## chlorinated monoclinic HfO$_{2}$($\bar{1}$11), with 2.3 terminal Cl and 6.9 bridging Cl per nm², C atom (bonded to H and 2 O) of intact adsorbed HCOOH, coverage 0.76 per nm²
PBEsol ΔSCF on r²SCAN+rVV10 geometries results
remark: not checked against measurements; less sure, as electrons probably drifted into a level that the hole pulls down
C 1s XPS peak shift on the binding-energy scale (zero at C bonded to H and 2 O in gas-phase HCOOH): -0.51 eV

## amorphous SiO$_{2}$ surface model (OH coverage = 4.1 nm⁻²), band of the rock of CH3 bonded to C (mixed with the N-C stretch of CH2 bonded to C and N; C-C stretch of CH3 bonded to C; the lower in wavenumber of 2 such; one mode per cell) at the reacting site before the step O-H* + (O)2Hf(NEtMe)2* → (O)3Hf(NEtMe)* + HNEtMe (earlier: Hf(NEtMe)4 binds at O-H and loses NEtMe as HNEtMe, then the grafted group loses NEtMe as HNEtMe to another O-H), 1.5 nm² cell
GGA-PBEsol results
remark: not checked against measurements; one small patch, and a learned potential made the glass
IR intensity per cell with the field normal to the surface: 18 km/mol